DFT results

| compound | symmetry | method | hole conductivity effective mass (directional harmonic mean) [m0] |
|---|---|---|---|
| Mg4ZnO5 | I4/mmm, no. 139 | revPBE+D3(BJ) | 0.858 |